{"formula": "SrIrSn2Ge", "sg": "I4mm", "xc": "r²SCAN", "modulus of rigidity [GPa]": 33.0, "Young's modulus [GPa]": 86.5, "Poisson's ratio": 0.31, "D_calc [g/cm^3]": 8.20, "bulk modulus [GPa]": 76.9, "universal anisotropy index (5G_V/GR + KV/KR − 6)": 0.05}
{"formula": "cubic MgTaCo₂", "sg": "Fm3̄m", "xc": "r²SCAN", "450 nm reflectance [%]": 55, "550 nm reflectance [%]": 53, "633 nm reflectance [%]": 51, "650 nm reflectance [%]": 51}
{"formula": "TbCuSi", "sg": "P63/mmc", "xc": "r²SCAN", "interband imaginary permittivity ε″ at 3 eV": 7.6, "interband imaginary permittivity ε″ at 5 eV": 11}
{"formula": "orthorhombic ZrRu₆Al₅", "sg": "Immm", "xc": "r²SCAN", "average interband dielectric loss factor ε″ over the 800–2500 nm band": 33}